Simulation summary

cubic O$_{3}$Sc$_{2}$ [Ia-3], substitutional fluorine impurity at the oxygen site complexed with a substitutional aluminum impurity at the scandium site (F$_\text{O}$–Al$_\text{Sc}$), q = 0, point group C1
functional: r²SCAN
⟨d(Al–O)⟩ over 2 O neighbors of the defect Al: 1.909 Å
length of the defect's F-Al bond: 1.983 Å
net integrated spin magnetization: 1 μ_B